Calculated properties

| compound | space group | functional | excess enthalpy over a mechanical mixture of F-43m LiZnAs and F-43m LiZnP [meV atom⁻¹] |
|---|---|---|---|
| Zn2Li2AsP | No. 115 | DFT-LDA | 4.089 |